Q: What does DFT-LDA give for O_{N} in Mo1 N2 Zr1 (space group P6̄m2, no. 187) (1 in 18) (remark: doubtful: it includes the strain energy of another functional's geometry)?
A: The substitution energy is -1.10 eV.

Task: estimate the GGA-PBEsol result for a neutral Al vacancy (site 2 of 4) in InGaAl4N6 (space group P3m1) (36-atom cell, from the pure elements).
Answer: formation energy 9.40 eV

Task: estimate the GGA-PBE result for the (101) surface of ε-TiH₂ (5.0 Å film) (remark: doubtful: it includes the strain energy of another functional's geometry).
Answer: surface energy 1.21 J/m²

Task: estimate the LAK result for Pb3 S3 Se2 Sn2 (space group C2/m, no. 12) (remark: doubtful: it includes the strain energy of another functional's geometry).
Answer: energy of mixing from Pb3Sn2S5 and Pb3Sn2Se5 in the C2/m structure 5.304 meV/atom

Q: What does r²SCAN give for the (100) surface of F3 Mg1 Na1 (space group Pnma, no. 62) (5.5 Å film)?
A: The electron affinity is 1.50 eV.

Q: What does r²SCAN+rVV10 give for the (10-10) surface of wurtzite AlP (space group P63mc) (13.4 Å film)?
A: The ionization potential is 5.92 eV.

In experiments on bulk PbCl2 (orthorhombic, Pnma), the band gap is 4.86 eV (5 K, from n=1 and n=2 excitons, assumed hydrogenic, exciton series).
Q: What does r²SCAN give for the (010) surface of cotunnite (PbCl₂) (space group Pnma, no. 62) (9.0 Å film)?
A: The calculated band gap is 4.02 eV.

Task: estimate the r²SCAN result for C3 Hf2 N1 Zr2 (space group R3̄m, no. 166).
Answer: lattice constant a 3.287 Å and lattice constant c 32.22 Å

Q: What does r²SCAN give for neutral V_{Hf} in C1 Hf1 N2 Ti2 (space group Imm2, no. 44) (30-atom cell)?
A: The mean outward shift of the defect site's first shell of neighbours is 0.068 Å and the largest shift of a host atom is 0.145 Å.

Task: estimate the GGA-PBE result for Fe2Ni3 (space group R-3m).
Answer: formation energy 0.02 eV per atom

Q: What does GGA-PBEsol give for Co1 Ni2 Si6 (space group C2/m, no. 12)?
A: The density of states within about 0.4 eV of the Fermi level is 0.186 states/eV per atom.

Task: estimate the r²SCAN+D3(BJ) result for Ge1 N4 Si1 Sn1 (space group P2₁/m, no. 11).
Answer: calculated smallest direct gap 2.342 eV